Y4Bi3Te (space group I4/mmm) by r²SCAN+rVV10 => cell volume per atom 31 Å^3/atom
PbSi3 (space group P-4m2) by r²SCAN => cell volume per atom 24 Å^3/atom